Calculated properties

CaSc4In2S8 (space group C2/m) | r²SCAN+rVV10 | area-weighted mean surface energy from the Wulff construction: 0.39 J m-2 | Wulff area ratio A_{hkl}/A_total for the dominant form: 55 % | flatness of the equilibrium crystal shape: 2.72 | Wulff shape elongation: 1.12 | equilibrium morphology sphericity: 0.74 | formation energy of a 5-nanometer particle: -1.793 eV per atom
Zr2O2N (space group P-3m1) | r2SCAN | area-weighted mean surface energy from the Wulff construction: 0.59 J m-2 | Wulff area ratio A_{hkl}/A_total for the dominant form: 54 % | flatness of the equilibrium crystal shape: 2.63 | Wulff shape elongation: 1 | equilibrium morphology sphericity: 0.73 | formation energy of a 5-nanometer particle: -2.723 eV per atom
Pt2Re (space group P-3m1), face: (0 0 1) | r²SCAN+rVV10 | area-weighted mean surface energy from the Wulff construction: 2.40 J m-2 | Wulff area ratio A_{hkl}/A_total for the dominant form: 28 % | flatness of the equilibrium crystal shape: 1.1 | Wulff shape elongation: 1 | equilibrium morphology sphericity: 0.92 | formation energy of a 5-nanometer particle: 0.222 eV per atom
Hf3Si4Se2 (space group I4/mmm) | r²SCAN+rVV10 | area-weighted mean surface energy from the Wulff construction: 0.76 J m-2 | Wulff area ratio A_{hkl}/A_total for the dominant form: 70 % | flatness of the equilibrium crystal shape: 4.49 | Wulff shape elongation: 1 | equilibrium morphology sphericity: 0.64 | formation energy of a 5-nanometer particle: -0.733 eV per atom
V3LiN4 (space group P63/mmc) | r2SCAN | area-weighted mean surface energy from the Wulff construction: 1.73 J m-2 | Wulff area ratio A_{hkl}/A_total for the dominant form: 67 % | flatness of the equilibrium crystal shape: 1.36 | Wulff shape elongation: 1 | equilibrium morphology sphericity: 0.89 | formation energy of a 5-nanometer particle: -0.976 eV per atom
GdRu2Si2 (space group I4/mmm) | r2SCAN | area-weighted mean surface energy from the Wulff construction: 1.95 J m-2 | Wulff area ratio A_{hkl}/A_total for the dominant form: 42 % | flatness of the equilibrium crystal shape: 1.5 | Wulff shape elongation: 1 | equilibrium morphology sphericity: 0.93 | formation energy of a 5-nanometer particle: -0.679 eV per atom
SnZr4Hf6O21 (space group P-1) | r2SCAN | area-weighted mean surface energy from the Wulff construction: 0.51 J m-2 | Wulff area ratio A_{hkl}/A_total for the dominant form: 73 % | flatness of the equilibrium crystal shape: 5.42 | Wulff shape elongation: 1.08 | equilibrium morphology sphericity: 0.57 | formation energy of a 5-nanometer particle: -3.514 eV per atom
Al (space group P63/mmc) | r2SCAN | area-weighted mean surface energy from the Wulff construction: 0.97 J m-2 | Wulff area ratio A_{hkl}/A_total for the dominant form: 51 % | flatness of the equilibrium crystal shape: 1 | Wulff shape elongation: 1.01 | equilibrium morphology sphericity: 0.91 | formation energy of a 5-nanometer particle: 0.133 eV per atom [observed: Al (Fm-3m): mean surface energy 0.98 J/m²]